DFT results

| Compound | Symmetry | System | Method | Vacuum work function [eV] |
|---|---|---|---|---|
| NiZr₃ | Cmcm, No. 63 | (170) surface plane, NM calculation | r²SCAN | 3.8 |
| NiLa₄S₃ | P2/c, No. 13 | (101̄) surface plane, NM calculation | r²SCAN | 2.5 |